Calculated properties

Task: estimate the DFT-HSE06 result for CO$_{2}$ in #4.
Answer: calculated band gap 7.13 eV

Q: What does DFT-r2SCAN give for WMo$_{4}$ReC$_{6}$ in #189?
A: The density is 11.13 g/cm³, the energy above competing phases is -5 meV/atom, the cohesive energy is 7.13 eV/atom and the states at Fermi level is 0.14 per eV per atom.